DFT results

diamond cubic Si (Fd-3m, No. 227), rhodium in an interstitial position, charge 0, spin 1/2, about C2v symmetry, nucleus: Si with 4 Si at 2.34 to 2.36 Å, 4.84 Å from the atom with the most spin, mean of 2 alike by DD-PBE0 on HSE06 geometries (remark: sensitive to the k-mesh) → net spin on the atom (in its Voronoi cell) 0.000 electrons